We ran r²SCAN on TiAl12 (No. 204) and found that its reflectivity (450 nm) is 75 %, its reflectivity (550 nm) is 74 %, its reflectivity (633 nm) is 74 % and its reflectivity (650 nm) is 75 %. We ran r2SCAN+rVV10 on hexagonal Sb2Te (No. 164) and found that its ε_2 at 0.5 eV excluding the intraband (Drude) term is 46, its ε_2 at 0.75 eV excluding the intraband (Drude) term is 43, its ε_2 at 1 eV excluding the intraband (Drude) term is 48, its ε_2 at 1.25 eV excluding the intraband (Drude) term is 54, its ε_2 at 1.5 eV excluding the intraband (Drude) term is 60 and its ε_2 at 2 eV excluding the intraband (Drude) term is 51. We ran r2SCAN+rVV10 on C24H32Cl4N8O2Pt (No. 2) and found that its N 2p orbital occupancy per atom is 3.5, its VBM-referenced center of mass of the occupied N 2p partial DOS is -4.90 eV, its H 1s orbital occupancy per atom is 0.6, its VBM-referenced center of mass of the occupied H 1s partial DOS is -5.44 eV, its Pt 5d orbital occupancy per atom is 7.9 and its VBM-referenced center of mass of the occupied Pt 5d partial DOS is -3.94 eV. When Ca8Au3As2 (No. 65) is calculated with r²SCAN, the wavelength of the dip in R(λ) is 480 nm and the reflectance at the local minimum of the reflection spectrum is 24 %. We ran r²SCAN on HfMn6Al6 (No. 44) and found that its ω_p is 1.77 eV, its √⟨v_F²⟩ is 2.24 ×10⁵ m/s, its interconnect figure of merit ρλ is 38.2 ×10⁻¹⁶ Ω m², its ħω_p,min is 1.50 eV, its maximum Drude plasma frequency is 2.04 eV and its product of resistivity and electron mean free path along the most favourable axis is 30.1 ×10⁻¹⁶ Ω m². We ran r2SCAN+U on Mn3(P2O7)2 (No. 2) and found that its linear pressure coefficient of E_g is -31.7 meV/GPa, its calculated band-gap deformation potential dE_g/d ln V is 0.45 eV, its calculated logarithmic volume derivative of the minimum direct bandgap is 0.34 eV, its relative change in magnetic moment per unit volumetric strain, (dM/M)/(dV/V) is 0.00 and its bulk modulus (K) is 14.1 GPa. When Sr2Cu3InSn4 (No. 115) is calculated with r²SCAN, the ε_2 at 0.5 eV excluding the intraband (Drude) term is 36, the ε_2 at 0.75 eV excluding the intraband (Drude) term is 22, the ε_2 at 1 eV excluding the intraband (Drude) term is 14, the ε_2 at 1.25 eV excluding the intraband (Drude) term is 12, the ε_2 at 1.5 eV excluding the intraband (Drude) term is 17 and the ε_2 at 2 eV excluding the intraband (Drude) term is 19. When Mg3Ga3Al (No. 12) is calculated with r²SCAN, the reflectivity (450 nm) is 75 %, the reflectivity (550 nm) is 69 %, the reflectivity (633 nm) is 62 % and the reflectivity (650 nm) is 61 %. When MgPdZnIn (No. 47) is calculated with r²SCAN, the ε_2 at 0.5 eV excluding the intraband (Drude) term is 39, the ε_2 at 0.75 eV excluding the intraband (Drude) term is 26, the ε_2 at 1 eV excluding the intraband (Drude) term is 32, the ε_2 at 1.25 eV excluding the intraband (Drude) term is 30, the ε_2 at 1.5 eV excluding the intraband (Drude) term is 25 and the ε_2 at 2 eV excluding the intraband (Drude) term is 14. We ran r2SCAN+U on HgCrNpO6 (No. 15) and found that its V_zz at the Cr nucleus is -5.96 ×10²¹ V/m², its EFG asymmetry parameter η at the Cr site is 0.32, its magnitude of C_Q(Cr) is 21.6 MHz and its highest Cr NQR frequency is 11.0 MHz. When CsCl-type TmZn is calculated with r²SCAN, the real relative permittivity (n² − k²) at 633 nm is 2.0 and the imaginary part of the dielectric constant at a wavelength of 633 nm is 18. When LiYZnP2 (No. 156) is calculated with r2SCAN + spin-orbit coupling, the valence-band spin-orbit splitting Δ_SO is 0.066 eV, the valence-band spin splitting Δ_v is 0.00 meV, the spin splitting of the conduction band is 0.00 meV and the spin-splitting parameter α of the conduction band is 0.07 eV Å.